First-principles data

Q: What does r²SCAN0 give for the Cl<sub>O</sub> defect (6-fold site) in KNaGdTaO<sub>5</sub> (space group P4/nmm) (substituted fraction x = 1/20) (remark: doubtful)?
A: The calculated largest E<sub>g</sub> near the Fermi energy is 2.805 eV.

Task: estimate the r²SCAN result for MgTi<sub>2</sub>Mo (110) (space group P4/mmm) (d<sub>slab</sub> = 6.8 Å).
Answer: WF 4.23 eV

Q: What does r²SCAN give for Ti<sub>6</sub>CoSe<sub>2</sub> (10-10) (space group P-62m) (d<sub>slab</sub> = 11.9 Å)?
A: The DOS near E<sub>F</sub> (about ±0.2 eV) is 0.747 states/eV per atom, the electron spin polarization in an energy window around E<sub>F</sub> is 13.26 % and the max. atomic spin moment m<sub>s</sub> is 1.015 μ_B.

Task: estimate the HSE result for the V<sub>Ge</sub><sup>0</sup> defect in Ti<sub>2</sub>NbGe<sub>2</sub> (space group P4/mbm) (cell size N<sub>atoms</sub> = 40).
Answer: DOS near E<sub>F</sub> (about ±0.4 eV) 0.449 states/eV per atom

Q: What does SCAN+rVV10 give for the Sc<sub>In</sub> defect in La<sub>6</sub>In<sub>2</sub>CO (space group Fm-3m) (substituted fraction x = 1/8)?
A: The DOS near E<sub>F</sub> (about ±0.4 eV) is 0.659 states/eV per atom.

Task: estimate the GGA-PBEsol result for the (110) surface of PaO2 (space group Fm-3m) (7.6 Å film).
Answer: DOS near E<sub>F</sub> (about ±0.2 eV) 1.230 states/eV per atom

Task: estimate the r²SCAN+D3(BJ) result for a sheet of LaPtI (space group P-3m1) (1 layer).
Answer: electron affinity (EA) 3.94 eV

Q: What does r²SCAN give for Ga<sub>3</sub>Al<sub>2</sub>P<sub>3</sub>Sb<sub>2</sub> (space group Imm2)?
A: The atomic volume is 23.5 A^3/atom.

Q: What does HSE12s give for AgCuTl<sub>2</sub>Cl<sub>6</sub> (space group I4/mmm)?
A: The DOS near E<sub>F</sub> (about ±0.4 eV) is 0.203 states/eV per atom.

Task: estimate the r²SCAN+SOC result for Ba4Zn4N (space group I4/mmm).
Answer: DOS near E<sub>F</sub> (about ±0.4 eV) 0.692 states/eV per atom

Task: estimate the GGA-PBEsol result for TlSbTeO<sub>6</sub> (11-20) (space group P312) (d<sub>slab</sub> = 7.9 Å).
Answer: γ<sub>surf</sub> 0.82 J/m2

Q: What does HSE give for the Ni<sub>Fe</sub> defect in Zr<sub>5</sub>Fe<sub>2</sub>Pd (space group I4/mcm) (substituted fraction x = 1/8)?
A: The DOS near E<sub>F</sub> (about ±0.4 eV) is 0.607 states/eV per atom.

Q: What does HISS give for Rb2MoCl4Br2 (space group I4/mmm)?
A: The max. atomic spin moment m<sub>s</sub> is 1.551 μ_B.

Q: What does PET-OMat-S (machine-learned potential) give for PdAu<sub>2</sub>Sn<sub>2</sub>Sb<sub>2</sub> (space group C2/m)?
A: The lowest optical phonon frequency at Γ (imaginary shown as negative) is 26.48 1/cm.

Q: What does r²SCAN+SOC give for Ti<sub>2</sub>TaAl<sub>9</sub> (space group C2/m) (remark: doubtful: it includes the strain energy of another functional's geometry)?
A: The E<sub>f</sub> is -0.42 eV per atom.

Task: estimate the BEEF-vdW result for the Hg<sub>Cd</sub> defect (next to 3 S and 1 Te) in Mg<sub>3</sub>Cd<sub>3</sub>STe<sub>5</sub> (space group P3m1) (substituted fraction x = 1/12).
Answer: calculated largest E<sub>g</sub> near the Fermi energy 0.499 eV and calculated HOMO-LUMO gap 0.499 eV

Q: What does HSE give for orthorhombic GeS (space group Pnma)?
A: The calculated largest E<sub>g</sub> near the Fermi energy is 1.701 eV and the calculated HOMO-LUMO gap is 1.701 eV.
Experimentally, it has a band gap of 1.77 eV (B16).

Task: estimate the DFT-LDA result for Ti<sub>8</sub>Al<sub>2</sub>C<sub>3</sub>N<sub>3</sub> (space group P3m1).
Answer: DOS near E<sub>F</sub> (about ±0.4 eV) 0.436 states/eV per atom

Task: estimate the GGA-PBEsol result for hexagonal close-packed Al.
Answer: unit cell dimension a 2.840 Å, c-axis lattice parameter 4.673 Å, density 2.746 g cm⁻³, ⟨d<sub>NN</sub>⟩ 2.840 Å and mean interatomic distance between aluminum and its 12 nearest neighbouring atoms 2.847 Å
As measured, Al (phase not stated) has a density of 2.7 g/cm³ (4.2 K, 99.7% purity).

Task: estimate the optB88-vdW result for TaMo<sub>2</sub>CN<sub>2</sub> (11-20) (space group P-6m2) (d<sub>slab</sub> = 8.7 Å) (remark: doubtful: it includes the strain energy of another functional's geometry).
Answer: γ<sub>surf</sub> 3.08 J/m2

Q: What does GGA-PBEsol give for Ti<sub>4</sub>Fe<sub>2</sub>As<sub>3</sub> (010) (space group Amm2) (d<sub>slab</sub> = 5.5 Å)?
A: The calculated E<sub>gap</sub> is 0.00 eV.

Task: estimate the GGA-PBEsol result for the N<sub>i</sub><sup>0</sup> defect in Co<sub>2</sub>NiCuAl<sub>4</sub> (space group Amm2) (32-atom supercell, elemental reference states).
Answer: formation energy 1.31 eV

Q: What does HSE03 give for Mn<sub>2</sub>GaGe (110) (space group I4mm) (d<sub>slab</sub> = 5.7 Å)?
A: The magnetic moment is 2.02 μB per atom.

Task: estimate the HSE result for Mg<sub>2</sub>ZrIr<sub>3</sub> (010) (space group Cmmm) (d<sub>slab</sub> = 20.1 Å).
Answer: WF 4.41 eV